formula	symmetry	method	result
Cs2KCoF6	Immm	r2SCAN+U	modulus of rigidity (G) 16.8 GPa; Young's modulus 44.2 GPa; Poisson's ratio (μ) 0.32; mass per unit volume 4.35 g/cc; modulus of hydrostatic compression 40.6 GPa; universal anisotropy index (5G_V/G_R + K_V/K_R − 6) 0.43
CsSbCl6	C2/c	r2SCAN+rVV10	formation energy from the elements -1.40 eV/atom
RbHg2InI4 (rubidium mercury indium iodide)	P1	r2SCAN+rVV10	In quadrupolar coupling magnitude 66.0 MHz; highest nuclear quadrupole resonance frequency of indium 10.6 MHz
Cs6H5F	C2/m	r2SCAN+SOC	SOC-induced valence-band spin splitting 0.00 meV; VB spin-splitting coefficient α 0.00 eV Å; CB spin splitting 0.00 meV; SOC-induced spin-splitting parameter α (conduction band) 0.00 eV Å